## Ti4InCN2 (P-6m2)
SCAN results
calculated band gap: 0.0 eV

## La4Pd3Rh (P-1)
HSE06 results
calculated band gap: 0.0 eV